Calculated properties

Compound & Symmetry & Theory & Result \\
\hline
yttrium gallium aluminum oxide (Y₂GaAlO₆) & P6̄m2 & DFT (PBEsol) & theoretical band gap 2.9 eV \\
AlB₃N₄ & Imm2 & r2SCAN+D3(BJ) & lattice constant a 2.633 Å; lattice parameter b 12.81 Å; lattice constant c 4.692 Å; density ρ 2.423 g/cc; ⟨dNN⟩ 1.495 Å \\
LaTeCl & P4/nmm & PBE0 & theoretical band gap 1.8 eV \\
intermetallic Ti₂MoMn & P2/m & DFT (PBE) & enthalpy of formation 0.0 eV/atom \\